DFT results

Within HSE06, a (11$\bar{2}$0)-oriented surface of ordered AlAs$_{0.25}$Sb$_{0.75}$ (P3m1) (film thickness 4.3 Å) is found to have an electron affinity of 3.58 eV.